Simulation summary

r2SCAN+rVV10 gives an ordered FrNdMg0.5Cd0.5Po3(10-1) slab [P2_1/m, monoclinic] a surface energy of 0.35 J/m2.